DFT results

Crystal  Space group  System  experiment  Theory  Remark  Result
Fe2Co3Pt5  P4/mmm  (110) surface plane, 7.6 Å thick  -  HSE12  doubtful: the cells may be in different spin or electronic states, so their differences needn't come from the stated change  DOS near E_F (about ±0.2 eV) 0.242 states/eV per atom; spin polarisation in the vicinity of the Fermi level -21.75 %; highest spin magnetic moment among all atomic sites 3.615 μ_B
chalcopyrite AgGaSe2  -  -  band gap = 1.83 eV (direct)  DD-RSH-CAM  -  calculated largest energy gap near the Fermi level 1.852 eV; calculated HOMO-LUMO energy gap ΔE_HL 1.852 eV
CdHg2Te3  Cc  (010) surface, 13.8 Å film  -  N12  doubtful: it includes the strain energy of another functional's geometry  surface formation energy 0.13 J/m2
Sc2PAs  P63/mmc  (11-20) surface, 5.6 Å film  -  r2SCAN  -  ionization potential (IP) 4.41 eV
Ca2LaRuO6  R-3  Co substituting for Ru, 1 in 4  -  PBEsol  doubtful: the moment doesn't fit the electron count, so bands are partly filled on this k-mesh  total magnetization of the cell 9.162 μ_B; highest spin magnetic moment among all atomic sites 1.734 μ_B
Sc2RuCo  Fm-3m  -  -  AM05  -  DOS near E_F (about ±0.2 eV) 0.722 states/eV per atom; average electron speed at the Fermi level 4.713 10⁵ m/s
Mg5In4Al  P4/mmm  (110) surface, 6.8 Å film  -  MS-PBEl  doubtful: it includes the strain energy of another functional's geometry  surface formation energy 0.65 J/m2
PtPd12In3  P4/mmm  point defect Cd_In (site 1 of 2), on 1 of 6 sublattice sites  -  r2SCAN  -  DOS near E_F (about ±0.4 eV) 0.916 states/eV per atom